{"compound": "β-Si₃N₄", "system": "H–P defect pair (Hᵢ–P_Si), charge -1, spin 1/2, about C1 symmetry, nucleus: Si with 4 N at 1.72 to 1.74 Å, 2.59 Å from the atom with the most spin", "method": "PBEsol on HSE06 geometries", "remark": "this charge is never the stable one; the isotropic part lacks core polarization", "Si-29 contact hyperfine constant [MHz]": -18.2, "A_dip(²⁹Si) (A∥ = A_iso + 2A_dip) [MHz]": -1.91}